With r2SCAN+U and PBEsol+U, we obtain for Sr3Fe2MoO9 [C2/m] a strongest infrared line of 158 cm-1, a strongest infrared line's intensity of 2069 km/mol, a total infrared intensity of 21180 km/mol and a highest polar longitudinal frequency of 804 cm-1.

Calculations on mobile holes (h⁺) in TeSe3O [#1] with r2SCAN + spin-orbit coupling (remark: The undoped crystal's own electrons and holes change the coefficient by 10 μV/K or more up to 10¹⁸ per cm³ at 900 K, and the second set's often at heavier doping and lower temperature too. Those values hang on the gap, and on giving electrons and holes the same relaxation time. r2SCAN usually makes a gap too narrow. HSE06 gives these bands a gap of 1.97 eV) yield a Seebeck coefficient at 300 K (doping 1e+18 per cm³) of 613 μV/K, a Seebeck coefficient at 300 K (doping 1e+19 per cm³) of 417 μV/K, a Seebeck coefficient at 300 K (doping 1e+20 per cm³) of 231 μV/K and a Seebeck coefficient at 300 K (doping 1e+21 per cm³) of 82 μV/K.

Calculations on Heusler Ru2TiSn with r2SCAN yield a mean phonon frequency (Ru) of 187 cm-1, a mean phonon frequency (Ti) of 233 cm-1 and a mean phonon frequency (Sn) of 174 cm-1.

Calculations on stannite Cu2ZnSiTe4 [#121] (for T = 300 K) with r2SCAN+rVV10 yield a lattice thermal conductivity (a) of 10 W/(m K), a lattice thermal conductivity (b) of 10 W/(m K) and a lattice thermal conductivity (c) of 8.1 W/(m K).